Relaxed structures from a DFT study of Se on N's site at the threading edge (a-type) dislocation in GaN (P63mc)

They can include metastable forms and reference structures, such as a clean host or a free molecule. Learned potentials proposed many of the starting structures, and made any amorphous part.

The defect in the dipole's cell (Ga340N339Se, charge -1), relaxed in r2SCAN:
680
Lattice="27.1054 0 -0.0001 1.511 27.6512 -0.0001 0 0 10.3674" pbc="T T T"
Ga 17.974 9.808 0.003
Ga 21.074 9.774 0.003
Ga 14.91 9.943 0.002
Ga 24.165 9.852 0.004
Ga 27.195 10.046 0.003
Ga 11.894 10.129 0.002
Ga 19.519 12.544 0.006
Ga 22.579 12.567 0.006
Ga 16.496 12.691 0.003
Ga 25.589 12.764 0.003
Ga 13.499 12.891 0.002
Ga 1.446 13.052 0.002
Ga 10.526 13.119 0.002
Ga 4.453 13.261 0.002
Ga 7.514 13.281 0.002
Ga 21.038 15.259 0.004
Ga 18.051 15.42 0.004
Ga 24.02 15.465 0.004
Ga 15.074 15.655 0.003
Ga 26.986 15.758 0.003
Ga 12.077 15.856 0.004
Ga 2.899 15.966 0.005
Ga 5.97 16.05 0.004
Ga 9.045 16.009 0.005
Ga 19.645 18.093 0.005
Ga 22.417 18.111 0.006
Ga 16.72 18.402 0.003
Ga 25.339 18.464 0.003
Ga 13.691 18.596 0.005
Ga 1.28 18.674 0.005
Ga 10.618 18.741 0.005
Ga 4.383 18.79 0.004
Ga 7.507 18.81 0.004
Ga 15.548 21.278 0
Ga 26.525 21.325 0
Ga 12.323 21.443 0
Ga 2.67 21.484 0
Ga 9.112 21.539 0.001
Ga 5.897 21.555 0
Ga 15.92 26.671 0
Ga 26.161 26.676 0
N 17.977 9.818 1.948
N 21.078 9.783 1.947
N 24.17 9.862 1.947
N 14.905 9.956 1.949
N 11.876 10.145 1.946
N 27.212 10.056 1.945
N 3.037 10.375 1.925
N 8.942 10.418 1.926
N 5.989 10.649 1.902
N 19.526 12.561 1.94
N 22.573 12.583 1.94
N 16.502 12.702 1.944
N 25.582 12.774 1.942
N 13.506 12.908 1.946
N 1.439 13.06 1.939
N 10.531 13.131 1.94
N 4.439 13.289 1.932
N 7.526 13.31 1.932
N 21.037 15.294 1.925
N 18.045 15.424 1.937
N 24.023 15.468 1.936
N 15.075 15.667 1.946
N 26.982 15.765 1.943
N 12.083 15.871 1.946
N 2.89 15.981 1.942
N 9.056 16.025 1.943
N 5.971 16.063 1.942
N 19.57 18.107 1.919
N 22.489 18.126 1.918
N 16.669 18.4 1.939
N 25.388 18.458 1.937
N 13.671 18.607 1.947
N 1.298 18.681 1.946
N 10.616 18.75 1.947
N 4.39 18.794 1.947
N 7.51 18.815 1.948
N 18.507 21.077 1.923
N 23.546 21.1 1.923
N 19.521 1.541 1.961
N 16.171 1.609 1.958
N 22.879 1.597 1.958
N 26.264 1.739 1.961
N 12.805 1.757 1.961
N 2.567 1.919 1.964
N 9.415 1.933 1.964
N 5.995 2.095 1.971
N 17.879 4.286 1.958
N 21.168 4.272 1.957
N 24.481 4.348 1.958
N 14.578 4.383 1.958
N 0.735 4.505 1.961
N 11.238 4.543 1.962
N 4.169 4.714 1.97
N 7.817 4.733 1.97
N 19.524 7.014 1.953
N 22.735 7.037 1.954
N 16.322 7.079 1.954
N 13.118 7.219 1.955
N 25.958 7.152 1.954
N 2.094 7.366 1.952
N 9.89 7.417 1.953
N 5.212 7.798 1.952
N 6.78 7.809 1.953
N 15.452 21.284 1.952
N 26.618 21.327 1.951
N 12.293 21.443 1.952
N 2.699 21.479 1.952
N 5.904 21.549 1.953
N 9.107 21.535 1.953
Se 21.029 23.452 1.985
N 17.382 23.897 1.953
N 24.688 23.914 1.952
N 14.078 24.072 1.954
N 28.012 24.092 1.954
N 4.218 24.228 1.958
N 10.787 24.215 1.958
N 7.506 24.272 1.958
N 19.322 26.502 1.964
N 22.744 26.502 1.964
N 15.916 26.649 1.964
N 26.166 26.651 1.963
N 2.459 26.824 1.961
N 12.537 26.824 1.961
N 5.836 26.975 1.963
N 9.174 26.975 1.964
Ga 19.908 19.936 2.497
Ga 22.148 19.954 2.496
Ga 17.823 0.72 2.586
Ga 21.221 0.719 2.586
Ga 14.453 0.841 2.59
Ga 24.604 0.839 2.591
Ga 0.9 1.011 2.591
Ga 11.073 1.013 2.591
Ga 4.312 1.179 2.589
Ga 7.676 1.18 2.588
Ga 19.521 3.392 2.59
Ga 22.841 3.44 2.589
Ga 16.207 3.455 2.589
Ga 12.873 3.597 2.59
Ga 26.194 3.575 2.59
Ga 2.487 3.758 2.595
Ga 9.494 3.775 2.594
Ga 5.995 3.973 2.595
Ga 17.907 6.127 2.592
Ga 21.136 6.112 2.592
Ga 14.682 6.223 2.591
Ga 24.378 6.184 2.591
Ga 0.531 6.337 2.591
Ga 11.447 6.381 2.59
Ga 3.819 6.532 2.592
Ga 8.175 6.554 2.593
Ga 19.52 8.85 2.596
Ga 16.401 8.917 2.596
Ga 22.65 8.871 2.596
Ga 25.758 8.984 2.597
Ga 13.322 9.058 2.596
Ga 1.701 9.187 2.598
Ga 10.29 9.245 2.597
Ga 4.612 9.55 2.591
Ga 7.378 9.567 2.591
Ga 17.979 11.647 2.597
Ga 21.057 11.608 2.597
Ga 24.131 11.69 2.597
Ga 14.944 11.795 2.596
Ga 27.153 11.894 2.595
Ga 11.943 11.992 2.595
Ga 3.01 12.191 2.595
Ga 8.972 12.236 2.594
Ga 5.989 12.402 2.594
Ga 19.512 14.376 2.595
Ga 22.574 14.397 2.595
Ga 16.497 14.532 2.595
Ga 25.584 14.601 2.594
Ga 13.516 14.752 2.595
Ga 1.446 14.886 2.595
Ga 10.525 14.961 2.595
Ga 4.451 15.09 2.597
Ga 7.507 15.113 2.597
Ga 21.036 17.09 2.582
Ga 18.054 17.24 2.593
Ga 24.016 17.282 2.593
Ga 15.108 17.506 2.595
Ga 26.959 17.594 2.596
Ga 12.102 17.707 2.595
Ga 2.873 17.802 2.596
Ga 9.048 17.848 2.595
Ga 5.956 17.883 2.595
Ga 16.913 20.204 2.591
Ga 25.15 20.255 2.591
Ga 13.823 20.439 2.589
Ga 1.151 20.504 2.59
Ga 4.322 20.622 2.591
Ga 7.503 20.645 2.592
Ga 10.676 20.581 2.591
Ga 15.654 23.114 2.586
Ga 26.423 23.152 2.587
Ga 2.599 23.311 2.588
Ga 12.394 23.278 2.588
Ga 5.874 23.384 2.589
Ga 9.133 23.372 2.589
Ga 17.563 25.735 2.593
Ga 24.51 25.749 2.592
Ga 14.179 25.907 2.59
Ga 27.912 25.923 2.59
Ga 4.179 26.069 2.589
Ga 7.505 26.117 2.589
Ga 10.824 26.058 2.589
Ga 18.757 22.794 2.713
Ga 23.306 22.818 2.712
Ga 21.032 25.794 2.655
N 16.212 3.466 4.55
N 22.835 3.455 4.55
N 17.912 6.132 4.545
N 21.129 6.119 4.545
N 14.708 6.224 4.543
N 24.351 6.19 4.544
N 0.449 6.331 4.54
N 11.533 6.37 4.54
N 3.561 6.495 4.521
N 8.438 6.514 4.521
N 19.517 8.846 4.54
N 16.404 8.909 4.539
N 22.644 8.867 4.539
N 13.341 9.044 4.538
N 25.742 8.974 4.537
N 1.662 9.17 4.533
N 10.332 9.224 4.534
N 4.54 9.538 4.503
N 7.453 9.555 4.503
N 17.969 11.632 4.536
N 21.056 11.597 4.535
N 24.14 11.676 4.535
N 14.938 11.781 4.538
N 27.158 11.882 4.535
N 11.94 11.974 4.538
N 3.006 12.189 4.525
N 8.978 12.231 4.526
N 5.99 12.367 4.514
N 19.5 14.349 4.527
N 22.588 14.371 4.526
N 16.492 14.523 4.534
N 25.591 14.594 4.533
N 13.511 14.737 4.539
N 1.45 14.88 4.534
N 10.519 14.95 4.535
N 4.456 15.075 4.53
N 7.5 15.096 4.531
N 21.038 17.014 4.499
N 18.08 17.242 4.522
N 23.993 17.286 4.522
N 15.134 17.501 4.54
N 26.935 17.595 4.538
N 12.109 17.696 4.541
N 2.866 17.794 4.538
N 9.045 17.838 4.539
N 5.952 17.875 4.538
N 20.241 19.859 4.543
N 21.818 19.871 4.542
N 17.094 20.227 4.546
N 24.973 20.282 4.544
N 13.879 20.436 4.548
N 28.202 20.506 4.547
N 4.305 20.623 4.546
N 7.502 20.645 4.546
N 10.69 20.579 4.546
N 5.87 23.394 4.55
N 17.835 0.713 4.552
N 21.208 0.714 4.552
N 14.458 0.861 4.553
N 24.599 0.864 4.553
N 0.896 1.036 4.555
N 11.076 1.034 4.555
N 4.316 1.209 4.559
N 7.672 1.209 4.559
N 19.52 3.403 4.55
N 12.884 3.611 4.551
N 26.183 3.594 4.551
N 2.472 3.773 4.558
N 9.51 3.786 4.558
N 5.996 4.034 4.571
N 19.089 22.917 4.612
N 22.977 22.94 4.611
N 15.726 23.12 4.553
N 26.353 23.162 4.553
N 2.581 23.323 4.551
N 12.411 23.285 4.551
N 9.136 23.38 4.55
N 21.033 25.618 4.597
N 17.576 25.744 4.556
N 24.496 25.761 4.555
N 14.187 25.92 4.554
N 27.903 25.942 4.554
N 4.18 26.091 4.554
N 7.505 26.134 4.553
N 10.823 26.077 4.554
Ga 4.885 7.713 5.088
Ga 7.11 7.729 5.088
Ga 16.175 1.625 5.182
Ga 19.521 1.558 5.178
Ga 22.875 1.617 5.182
Ga 12.807 1.778 5.181
Ga 26.261 1.764 5.182
Ga 2.562 1.942 5.181
Ga 9.42 1.952 5.181
Ga 5.995 2.128 5.178
Ga 17.88 4.296 5.18
Ga 21.165 4.284 5.18
Ga 14.586 4.392 5.179
Ga 24.472 4.362 5.179
Ga 0.716 4.515 5.177
Ga 11.258 4.549 5.176
Ga 4.124 4.737 5.183
Ga 7.864 4.754 5.183
Ga 19.522 7.015 5.182
Ga 22.721 7.038 5.182
Ga 16.333 7.077 5.181
Ga 13.164 7.212 5.179
Ga 25.913 7.15 5.18
Ga 1.947 7.354 5.181
Ga 10.041 7.402 5.18
Ga 17.974 9.808 5.187
Ga 21.074 9.774 5.187
Ga 14.91 9.943 5.186
Ga 24.165 9.852 5.188
Ga 27.195 10.046 5.187
Ga 11.894 10.129 5.186
Ga 3.014 10.373 5.181
Ga 8.968 10.413 5.181
Ga 5.99 10.571 5.17
Ga 19.519 12.544 5.189
Ga 22.579 12.566 5.19
Ga 16.496 12.691 5.187
Ga 25.589 12.764 5.187
Ga 13.499 12.89 5.186
Ga 1.447 13.051 5.186
Ga 10.526 13.119 5.186
Ga 4.453 13.26 5.186
Ga 7.514 13.281 5.186
Ga 21.038 15.257 5.189
Ga 18.051 15.42 5.188
Ga 24.02 15.464 5.188
Ga 15.073 15.653 5.188
Ga 26.986 15.757 5.188
Ga 12.076 15.856 5.188
Ga 2.9 15.966 5.189
Ga 5.971 16.049 5.188
Ga 9.045 16.009 5.189
Ga 19.646 18.093 5.185
Ga 22.416 18.111 5.186
Ga 16.717 18.398 5.194
Ga 25.343 18.46 5.194
Ga 13.689 18.595 5.19
Ga 1.282 18.673 5.19
Ga 10.617 18.741 5.189
Ga 4.384 18.789 5.188
Ga 7.507 18.81 5.188
Ga 18.808 21.076 5.203
Ga 23.25 21.101 5.201
Ga 15.543 21.277 5.184
Ga 26.53 21.325 5.184
Ga 12.321 21.443 5.185
Ga 2.672 21.484 5.185
Ga 9.111 21.539 5.185
Ga 5.897 21.555 5.185
Ga 21.033 23.709 5.185
Ga 17.445 23.911 5.21
Ga 24.626 23.931 5.21
Ga 14.104 24.081 5.186
Ga 27.987 24.106 5.186
Ga 4.213 24.246 5.183
Ga 10.791 24.23 5.183
Ga 7.506 24.287 5.183
Ga 19.308 26.514 5.188
Ga 22.757 26.517 5.188
Ga 15.914 26.675 5.184
Ga 26.167 26.68 5.184
Ga 12.538 26.846 5.183
Ga 2.458 26.851 5.183
Ga 5.839 27 5.181
Ga 9.17 26.998 5.181
N 19.521 1.534 7.144
N 16.18 1.599 7.146
N 22.87 1.586 7.146
N 26.262 1.737 7.145
N 12.807 1.755 7.145
N 2.566 1.918 7.148
N 9.416 1.932 7.148
N 17.88 4.283 7.141
N 21.166 4.27 7.141
N 24.478 4.345 7.142
N 14.581 4.38 7.143
N 0.734 4.504 7.145
N 11.239 4.543 7.145
N 19.524 7.014 7.137
N 22.734 7.036 7.138
N 16.322 7.078 7.138
N 13.119 7.218 7.139
N 25.957 7.152 7.138
N 2.094 7.366 7.136
N 9.891 7.417 7.137
N 5.212 7.798 7.136
N 6.78 7.809 7.136
N 17.977 9.818 7.132
N 21.077 9.783 7.131
N 24.17 9.862 7.13
N 14.906 9.956 7.132
N 11.876 10.146 7.13
N 27.211 10.057 7.128
N 3.036 10.376 7.109
N 8.942 10.418 7.109
N 5.988 10.649 7.086
N 19.526 12.562 7.124
N 22.573 12.584 7.124
N 16.503 12.704 7.128
N 25.582 12.775 7.126
N 13.507 12.911 7.13
N 1.438 13.063 7.123
N 10.532 13.132 7.124
N 4.439 13.29 7.116
N 7.526 13.311 7.116
N 21.036 15.294 7.109
N 18.046 15.427 7.12
N 24.023 15.471 7.12
N 15.078 15.675 7.131
N 26.978 15.773 7.128
N 12.084 15.873 7.129
N 2.889 15.983 7.126
N 9.056 16.026 7.127
N 5.971 16.063 7.126
N 19.571 18.109 7.1
N 22.488 18.127 7.1
N 16.681 18.424 7.129
N 25.375 18.482 7.128
N 13.676 18.611 7.131
N 1.294 18.686 7.129
N 4.388 18.795 7.131
N 7.51 18.816 7.132
N 10.618 18.751 7.132
N 18.56 21.12 7.118
N 23.492 21.142 7.117
N 15.469 21.29 7.134
N 26.601 21.333 7.133
N 12.301 21.443 7.137
N 2.692 21.479 7.136
N 5.903 21.548 7.137
N 9.109 21.534 7.137
N 14.105 24.066 7.145
N 27.987 24.085 7.145
N 4.212 24.226 7.143
N 10.794 24.213 7.143
N 7.506 24.271 7.143
N 19.323 26.476 7.146
N 22.743 26.477 7.146
N 15.92 26.646 7.148
N 26.162 26.647 7.147
N 2.456 26.821 7.145
N 12.541 26.821 7.145
N 5.835 26.973 7.148
N 9.175 26.973 7.148
N 5.995 2.094 7.155
N 4.168 4.714 7.154
N 7.818 4.732 7.154
N 21.032 23.645 7.168
N 17.45 23.896 7.157
N 24.619 23.912 7.156
Ga 19.913 19.935 7.692
Ga 22.142 19.952 7.69
Ga 19.078 22.902 7.72
Ga 22.985 22.923 7.719
Ga 21.032 25.593 7.708
Ga 17.84 0.69 7.772
Ga 21.204 0.689 7.772
Ga 14.458 0.837 7.774
Ga 24.6 0.835 7.774
Ga 0.898 1.008 7.775
Ga 11.075 1.011 7.775
Ga 4.311 1.178 7.772
Ga 7.676 1.179 7.772
Ga 16.211 3.447 7.773
Ga 19.52 3.385 7.772
Ga 22.837 3.432 7.773
Ga 12.875 3.595 7.774
Ga 26.192 3.573 7.774
Ga 2.487 3.757 7.778
Ga 9.495 3.774 7.778
Ga 5.995 3.972 7.779
Ga 17.908 6.125 7.775
Ga 21.136 6.11 7.775
Ga 14.683 6.221 7.775
Ga 24.376 6.182 7.775
Ga 0.531 6.336 7.775
Ga 11.447 6.38 7.774
Ga 3.818 6.532 7.776
Ga 8.175 6.553 7.777
Ga 19.52 8.849 7.779
Ga 16.401 8.917 7.78
Ga 22.65 8.87 7.78
Ga 25.758 8.983 7.781
Ga 13.323 9.057 7.78
Ga 1.701 9.187 7.782
Ga 10.291 9.245 7.781
Ga 4.611 9.551 7.775
Ga 7.378 9.567 7.774
Ga 17.979 11.648 7.781
Ga 21.057 11.609 7.78
Ga 24.131 11.691 7.781
Ga 14.944 11.796 7.78
Ga 27.152 11.895 7.779
Ga 11.944 11.993 7.778
Ga 3.009 12.193 7.778
Ga 8.972 12.236 7.778
Ga 5.989 12.402 7.778
Ga 19.511 14.377 7.779
Ga 22.574 14.398 7.779
Ga 16.497 14.535 7.779
Ga 25.583 14.604 7.778
Ga 13.519 14.757 7.778
Ga 1.443 14.891 7.779
Ga 10.526 14.962 7.779
Ga 4.449 15.092 7.781
Ga 7.507 15.113 7.78
Ga 21.036 17.091 7.765
Ga 18.055 17.245 7.775
Ga 24.015 17.288 7.775
Ga 15.118 17.519 7.778
Ga 26.949 17.607 7.779
Ga 12.106 17.71 7.778
Ga 2.869 17.805 7.78
Ga 9.049 17.849 7.779
Ga 5.955 17.884 7.779
Ga 16.952 20.245 7.776
Ga 25.111 20.297 7.775
Ga 13.837 20.444 7.772
Ga 1.137 20.51 7.773
Ga 4.317 20.623 7.775
Ga 7.503 20.646 7.775
Ga 10.681 20.582 7.774
Ga 15.713 23.114 7.772
Ga 26.365 23.152 7.772
Ga 2.585 23.311 7.772
Ga 12.409 23.278 7.771
Ga 5.871 23.384 7.773
Ga 9.136 23.371 7.773
Ga 17.573 25.731 7.778
Ga 24.499 25.745 7.778
Ga 14.186 25.903 7.773
Ga 27.905 25.919 7.774
Ga 4.177 26.068 7.773
Ga 7.505 26.116 7.772
Ga 10.827 26.057 7.773
N 17.84 0.706 9.739
N 21.203 0.707 9.739
N 14.46 0.857 9.737
N 24.596 0.86 9.737
N 0.895 1.036 9.738
N 11.078 1.033 9.738
N 4.315 1.209 9.743
N 7.673 1.208 9.743
N 19.52 3.402 9.733
N 16.213 3.463 9.733
N 22.834 3.452 9.733
N 12.885 3.61 9.734
N 26.182 3.593 9.734
N 2.472 3.772 9.742
N 9.511 3.785 9.742
N 17.912 6.132 9.728
N 21.129 6.119 9.728
N 14.709 6.223 9.727
N 24.351 6.189 9.727
N 0.449 6.33 9.724
N 11.533 6.369 9.724
N 3.561 6.495 9.705
N 8.438 6.514 9.705
N 19.517 8.846 9.724
N 16.404 8.909 9.723
N 22.644 8.867 9.723
N 13.341 9.044 9.722
N 25.741 8.974 9.721
N 1.662 9.17 9.716
N 10.333 9.224 9.717
N 4.54 9.538 9.687
N 7.453 9.555 9.687
N 17.969 11.633 9.719
N 21.056 11.597 9.719
N 24.139 11.676 9.718
N 14.938 11.781 9.721
N 27.158 11.882 9.719
N 11.941 11.975 9.721
N 3.006 12.189 9.709
N 8.978 12.231 9.71
N 5.99 12.367 9.698
N 19.5 14.35 9.71
N 22.588 14.372 9.71
N 16.493 14.524 9.717
N 25.591 14.595 9.716
N 13.512 14.738 9.722
N 1.449 14.881 9.717
N 10.52 14.951 9.719
N 4.456 15.075 9.714
N 7.5 15.096 9.714
N 21.038 17.016 9.683
N 18.082 17.242 9.705
N 23.991 17.287 9.704
N 15.136 17.504 9.722
N 26.933 17.598 9.72
N 12.111 17.697 9.724
N 2.865 17.795 9.722
N 9.046 17.838 9.723
N 5.952 17.876 9.722
N 20.244 19.86 9.744
N 21.815 19.872 9.743
N 17.105 20.236 9.73
N 24.961 20.291 9.729
N 13.884 20.438 9.731
N 28.198 20.508 9.73
N 4.304 20.624 9.729
N 7.502 20.646 9.729
N 10.692 20.579 9.73
N 19.147 22.921 9.677
N 22.92 22.942 9.677
N 15.743 23.118 9.738
N 26.337 23.16 9.737
N 2.577 23.323 9.734
N 12.416 23.285 9.734
N 5.869 23.394 9.733
N 9.137 23.38 9.733
N 21.032 25.611 9.686
N 17.587 25.743 9.747
N 24.485 25.76 9.746
N 14.191 25.92 9.738
N 27.899 25.942 9.738
N 4.178 26.091 9.738
N 7.505 26.133 9.737
N 10.824 26.077 9.738
N 5.996 4.033 9.755
Ga 21.031 23.677 9.961
Ga 4.885 7.713 10.271
Ga 7.11 7.729 10.271
Ga 17.481 23.895 10.344
Ga 24.59 23.916 10.343
Ga 16.178 1.621 10.36
Ga 19.521 1.558 10.361
Ga 22.872 1.612 10.36
Ga 12.809 1.776 10.364
Ga 26.259 1.763 10.364
Ga 2.561 1.941 10.365
Ga 9.42 1.952 10.364
Ga 5.995 2.127 10.362
Ga 17.88 4.295 10.363
Ga 21.164 4.284 10.363
Ga 14.587 4.391 10.361
Ga 24.471 4.36 10.362
Ga 0.715 4.514 10.36
Ga 11.258 4.549 10.359
Ga 4.123 4.737 10.366
Ga 7.864 4.754 10.366
Ga 19.522 7.015 10.366
Ga 22.721 7.038 10.365
Ga 16.333 7.077 10.365
Ga 25.913 7.15 10.364
Ga 13.165 7.212 10.362
Ga 1.947 7.354 10.364
Ga 10.041 7.402 10.364
Ga 3.014 10.373 10.365
Ga 8.968 10.413 10.364
Ga 5.99 10.571 10.353
Ga 18.819 21.107 10.354
Ga 23.239 21.131 10.354
Ga 14.111 24.08 10.361
Ga 27.98 24.105 10.362
Ga 4.211 24.246 10.365
Ga 10.793 24.229 10.365
Ga 7.506 24.287 10.366
Ga 19.336 26.499 10.35
Ga 22.729 26.501 10.35
Ga 12.54 26.845 10.365
Ga 2.456 26.85 10.366
Ga 5.839 26.999 10.364
Ga 9.171 26.998 10.364
